Simulation summary

crystal  case  functional  remark  ⁶⁷Zn isotropic hyperfine interaction A_iso [MHz]  Zn-67 anisotropic HFCC A_dip (A∥ = A_iso + 2A_dip) [MHz]
ZnO  N_O, charge 0, spin 1/2, about Cs symmetry, nucleus: Zn with 1 N at 1.96 Å and 3 O at 1.97 to 1.99 Å, 1.96 Å from the atom with the most spin  PBEsol on HSE06 geometries  its structure isn't quite that of the measured centre; the isotropic part lacks core polarization  -10.5  5.16